Simulation summary

α-cristobalite SiO2(101) with 4.9 single silanols per nm², reaction O-SiCl3* + H2O + H2O → O-SiCl2(OH)* + HCl + H2O (co-reactant's ligand exchange; following O-H* + SiCl4 → O-SiCl3* + HCl; the grafted Si is bonded to one O of the surface), 1.63 nm² cell by transition-state theory on ωB97M-V//r2SCAN+rVV10 (remark: r2SCAN+rVV10 missed its lab check on barriers; a higher saddle may lie on the way; the products lie above the transition state) → log₁₀ of the first-order rate constant for reaction from the adsorbed state, in s⁻¹, at 100 °C 4.0, log₁₀ of the first-order rate constant for reaction from the adsorbed state, in s⁻¹, at 200 °C 5.6, log₁₀ of the first-order rate constant for reaction from the adsorbed state, in s⁻¹, at 300 °C 6.6, log₁₀ of the first-order rate constant for reaction from the adsorbed state, in s⁻¹, at 400 °C 7.3
β-Si3N4(0001) surface with 6.0 NH2 groups and 6.0 NH groups per nm², etch step (*N)2(*NH)Zr(NH2) + HF(g) → (*N)2(*NH)ZrF + NH3(g) (HF replacing NH2; Zr in place of the reacting Si atom; the site also has a dative bond to *NH), 1.50 nm² surface cell by transition-state theory on r2SCAN+rVV10 (remark: this method missed its lab check on barriers; a barrierless path may exist; a higher saddle may lie on the way; the products lie above the transition state; the saddle covers only a later part of the step; the saddle may be that of another motion) → lg(k/s⁻¹) for surmounting the energy barrier from the path's initial geometry at 25 °C 8.1, lg(k/s⁻¹) for surmounting the energy barrier from the path's initial geometry at 250 °C 10.1, lg(k/s⁻¹) for surmounting the energy barrier from the path's initial geometry at 600 °C 11.2
Si(100)-(2×1) slab fully Br-capped at the dimers, one Br per dimer atom, etch step (*Si)2SiBr2 → the surface without it + SiBr2(g) (SiBr2 leaving; once the site has reacted with 1 HBr), 1.18 nm² surface cell by transition-state theory on RPBE//r2SCAN+rVV10 (remark: r2SCAN+rVV10 missed its lab check on barriers; includes the strain of a crowded layer; the products lie above the transition state) → log10 k for crossing the barrier at 25 °C (k in s⁻¹) -6.0, log10 k for crossing the barrier at 250 °C (k in s⁻¹) 2.6, log10 k for crossing the barrier at 600 °C (k in s⁻¹) 7.2
(0001)-oriented α-Al2O3 with a hydroxylated surface, 15.3 bridge-bonded OH per nm², reaction O-H* + O-BCl2* → (O)2BCl* + HCl (later ligand exchange; following O-H* + BCl3 → O-BCl2* + HCl; the grafted B is bonded to one O of the surface), 1.37 nm² surface cell by transition-state theory on HSE06-D3(BJ)//r2SCAN+rVV10 (remark: r2SCAN+rVV10 missed its lab check on barriers) → log10 k (k in s⁻¹) at 100 °C 6.6, log10 k (k in s⁻¹) at 200 °C 7.9, log10 k (k in s⁻¹) at 300 °C 8.7, log10 k (k in s⁻¹) at 400 °C 9.2
otherwise clean Si0.5Ge0.5(001)-2×1, strained to the lattice of Si (−2.0%), reaction H* + H* → H2(g) (recombinative desorption) at the two atoms of one dimer (Ge-H and Ge-H), 2.36 nm² cell by transition-state theory on RPBE//r2SCAN+rVV10 (remark: r2SCAN+rVV10 missed its lab check on barriers; a higher saddle may lie on the way; one random arrangement of the alloy; other bonds change too; the surface rearranged as it relaxed) → log10 k (k in s⁻¹) at 400 °C 1.0, log10 k (k in s⁻¹) at 600 °C 3.9, log10 k (k in s⁻¹) at 800 °C 5.8, log10 k (k in s⁻¹) at 1000 °C 7.0
adsorbate-free Si(001)-(2×1) strained biaxially by −3.0% in the surface plane, reaction C (second layer) + Si (top layer) → C (top layer) + Si (second layer) (direct exchange between the top two layers; the two bonded atoms swap places directly, with no adatom or vacancy to help), 2.22 nm² surface cell by transition-state theory on RPBE//r2SCAN+rVV10 (remark: not checked against measurements; a bare dimer is flat rather than buckled in some state) → log10 k (k in s⁻¹) at 400 °C -7.2, log10 k (k in s⁻¹) at 600 °C -2.5, log10 k (k in s⁻¹) at 800 °C 0.4, log10 k (k in s⁻¹) at 1000 °C 2.4
pristine Cu(111) surface, reaction SiH2Cl* → SiH2* + Cl* (further dissociation; following SiH2Cl2 → SiH2Cl* + Cl*; the grafted Si is bonded to three Cu of the surface), 0.88 nm² surface cell by transition-state theory on r2SCAN+rVV10 (remark: not checked against measurements) → log10 k (k in s⁻¹) at 100 °C 8.7, log10 k (k in s⁻¹) at 200 °C 9.5, log10 k (k in s⁻¹) at 300 °C 10.0, log10 k (k in s⁻¹) at 400 °C 10.4
bare (110) surface of rutile TiO2, etch step *OH + *OH → *O + H2O(g) (H2O forming from OH and a neighbouring OH; once the site has reacted with 2 HF), 1.15 nm² surface cell by transition-state theory on ωB97M-V//r2SCAN+rVV10 (remark: not checked against measurements; sensitive to the slab's thickness; the initial surface may have a lower form; the products lie above the transition state) → log10 k for crossing the barrier at 25 °C (k in s⁻¹) -12.0, log10 k for crossing the barrier at 250 °C (k in s⁻¹) -1.2, log10 k for crossing the barrier at 600 °C (k in s⁻¹) 4.4
clean Si0.75Ge0.25(001)-(2×1) surface of a layer commensurate with the silicon lattice (−1.0% in-plane strain), reaction AsH3(g) → AsH2* + H* (dissociative adsorption) at the two atoms of one dimer (bare Ge and bare Ge), 2.36 nm² surface cell by transition-state theory on HSE06-D3(BJ)//r2SCAN+rVV10 (remark: r2SCAN+rVV10 missed its lab check on barriers; one random arrangement of the alloy; the adsorbed state is at another site) → log₁₀ of the first-order rate constant for reaction from the adsorbed state, in s⁻¹, at 400 °C 5.7, log₁₀ of the first-order rate constant for reaction from the adsorbed state, in s⁻¹, at 600 °C 7.3, log₁₀ of the first-order rate constant for reaction from the adsorbed state, in s⁻¹, at 800 °C 8.3, log₁₀ of the first-order rate constant for reaction from the adsorbed state, in s⁻¹, at 1000 °C 9.0
Mo(110) with 0.9 F per nm² on its terrace, etch step *MoF + *F → MoF2(g) (the Mo is an adatom, and takes F from the terrace), 1.12 nm² cell by transition-state theory on rev-vdW-DF2//r2SCAN+rVV10 (remark: not checked against measurements; a higher saddle may lie on the way; the products lie above the transition state) → log10 k for crossing the barrier at 25 °C (k in s⁻¹) 2.6, log10 k for crossing the barrier at 250 °C (k in s⁻¹) 7.0, log10 k for crossing the barrier at 600 °C (k in s⁻¹) 9.4
otherwise clean (2×1)-Si(001) with a lone P atom right below the active site, reaction SiH2* → SiH* + H* (decomposition of an adsorbed fragment; the group's H moves to a surface Si atom that is two bonds from its site) bridging the two atoms of one dimer (Si and Si), 2.36 nm² surface cell by transition-state theory on RPBE//r2SCAN+rVV10 (remark: r2SCAN+rVV10 missed its lab check on barriers) → log10 k (k in s⁻¹) at 400 °C 8.6, log10 k (k in s⁻¹) at 600 °C 9.6, log10 k (k in s⁻¹) at 800 °C 10.2, log10 k (k in s⁻¹) at 1000 °C 10.7
In0.5Ga0.5P (110) surface, otherwise clean, reaction CH3* + H* → CH4(g) (recombinative desorption) at two bonded surface atoms (Ga-CH3 and P-H), 1.36 nm² surface cell by transition-state theory on RPBE//r2SCAN+rVV10 (remark: r2SCAN+rVV10 missed its lab check on barriers; a higher saddle may lie on the way; one random arrangement of the alloy) → log10 k (k in s⁻¹) at 400 °C 0.9, log10 k (k in s⁻¹) at 550 °C 3.2, log10 k (k in s⁻¹) at 700 °C 4.7
RuAl(110) with 1.0 Cl per nm² on its terrace, etch step *AlCl2 + *Cl → AlCl3(g) (the Al is an adatom, and takes Cl from the terrace), 1.00 nm² cell by transition-state theory on RPBE//r2SCAN+rVV10 (remark: not checked against measurements; its electronic state is in doubt; r2SCAN+rVV10's magnetism here may be an artefact; the products lie above the transition state) → log10 k for crossing the barrier at 25 °C (k in s⁻¹) 8.3, log10 k for crossing the barrier at 250 °C (k in s⁻¹) 10.2, log10 k for crossing the barrier at 600 °C (k in s⁻¹) 11.2
Pt(111) bearing 0.9 terrace F per nm², etch step *PtF4 + *F → PtF5(g) (the Pt is an adatom, and takes F from the terrace), 1.07 nm² surface cell by transition-state theory on rev-vdW-DF2//r2SCAN+rVV10 (remark: not checked against measurements; its electronic state is in doubt; the products lie above the transition state) → lg k from the beginning of the path, k in s⁻¹, at 25 °C -2.6, lg k from the beginning of the path, k in s⁻¹, at 250 °C 3.8, lg k from the beginning of the path, k in s⁻¹, at 600 °C 7.1
Ge(110) with a monolayer of H (one on each outermost Ge atom), etch step (*Ge)(*GeH)2GeH + H2O(g) + H2O(g) → (*Ge)(*GeH)2Ge(OH) + H2(g) + H2O(g) (H2O replacing H, with a second H2O as the proton's relay), 1.36 nm² surface cell by transition-state theory on HSE06-D3(BJ)//r2SCAN+rVV10 with a CCSD(T) cluster correction (remark: r2SCAN+rVV10 missed its lab check on barriers) → base-10 logarithm of the first-order rate constant in s⁻¹ for reaction of the adsorbed reactant at 25 °C -24.3, base-10 logarithm of the first-order rate constant in s⁻¹ for reaction of the adsorbed reactant at 250 °C -9.8, base-10 logarithm of the first-order rate constant in s⁻¹ for reaction of the adsorbed reactant at 600 °C -2.2
Rh(111) bearing 1.0 terrace Br per nm², etch step *Rh + *Br → RhBr(g) (the Rh is an adatom, and takes Br from the terrace), 0.99 nm² surface cell by transition-state theory on rev-vdW-DF2//r2SCAN+rVV10 (remark: not checked against measurements; its electronic state is in doubt; r2SCAN+rVV10's magnetism here may be an artefact; the products lie above the transition state) → lg k from the beginning of the path, k in s⁻¹, at 25 °C 9.7, lg k from the beginning of the path, k in s⁻¹, at 250 °C 11.0, lg k from the beginning of the path, k in s⁻¹, at 600 °C 11.6
otherwise clean (2×1)-Si(001) with a lone Sn atom right below the active site, reaction Cl* + H* → HCl(g) (recombinative desorption) at the two atoms of one dimer (Si-Cl and Si-H), 2.36 nm² surface cell by transition-state theory on r2SCAN+rVV10 (remark: this method missed its lab check on barriers; the products lie above the transition state; the saddle may be that of another motion) → log10 k (k in s⁻¹) at 400 °C -4.9, log10 k (k in s⁻¹) at 600 °C -0.4, log10 k (k in s⁻¹) at 800 °C 2.4, log10 k (k in s⁻¹) at 1000 °C 4.3
otherwise H-covered Al0.25Ga0.75N(0001), reaction CH3* + H* → CH4(g) (recombinative desorption) at two neighbouring top atoms (Ga-CH3 and Ga-H), H on three top atoms in four, 1.04 nm² cell by transition-state theory on rev-vdW-DF2//r2SCAN+rVV10 (remark: r2SCAN+rVV10 missed its lab check on barriers; one random arrangement of the alloy) → log10 k (k in s⁻¹) at 700 °C 1.3, log10 k (k in s⁻¹) at 900 °C 3.3, log10 k (k in s⁻¹) at 1100 °C 4.7
CuCl(110), ligand transfer Cl* + H(Me2amd) → Me2amd* + HCl (Me2amd = N,N'-dimethylacetamidinate), which hands Me2amd to a top Cu atom (originally bonded to 3 Cl), 1.60 nm² cell by transition-state theory on HSE06-D3(BJ)//r2SCAN+rVV10 (remark: r2SCAN+rVV10 missed its lab check on barriers; a higher saddle may lie on the way; the products lie above the transition state; the whole slab distorted, so it may not be the real surface) → log10 of the first-order rate constant in s⁻¹ for reaction of the adsorbed reactant at 150 °C -8.4, log10 of the first-order rate constant in s⁻¹ for reaction of the adsorbed reactant at 250 °C -4.5, log10 of the first-order rate constant in s⁻¹ for reaction of the adsorbed reactant at 350 °C -1.8